Computed values

[optB88-vdW//r2SCAN+rVV10] amorphous SiO2 with 4.1 OH per nm², reaction O-H* + MoCl5 → O-MoCl4* + HCl at a full inhibitor layer of pivalic acid (bound by tBuCOOH + OH* → C5H9O2* + H2O; 2.8 per nm²), less one molecule per cell,, 1.45 nm² cell (remark: not checked against measurements; one patch of a glass that a learned potential made; the slab has a lower form): ΔETS (vs. separated reactants) = -0.13 eV, barrier height measured from the adsorbed state = 1.06 eV, shift of the transition-state energy by the inhibitor, inhibited less uninhibited surface, each at its best site = 0.49 eV, reaction energy to the adsorbed products, relative to the separated reactants = -0.55 eV, reaction energy from the separated reactants to the separated products = -0.17 eV
[B3LYP-D4/C-PCM] intermediate in the aqueous cleavage of the Ga-O bond of Ga(OH)2(H2O)-OZn(OH)(H2O)2 (a cluster model of an oxide of In, Ga, Zn or Sn, such as IGZO or ITO) by HF2⁻, 3 further explicit waters, etchant at 1 mol/L, a path on which the metal first binds the new group; at this point: with the bond whole and a new group other than water on the metal: Ga–O_LG distance (LG: leaving group) = 1.875 Å, new-bond length d(Ga–F) = 1.829 Å, angle θ between the newly formed bond and the bond to the leaving group (LG) = 107 deg
[r2SCAN-D4//ωB97X-D3(BJ)] gas-phase dissociative ionization e⁻ + TaF4(SMe) → TaF3(SMe)⁺ + F + 2 e⁻ (remark: not checked against measurements): thermochemical threshold at 0 K = 12.91 eV
[RPBE] isolated Cu adatom on Mo(110) with 25% Au in the top layer (remark: the same calculation in r2SCAN+rVV10 missed its lab check on metal adatoms; the added element's arrangement is assumed): adatom adsorption energy E_ads (gas-phase atom as zero, negative if bound) = -2.916 eV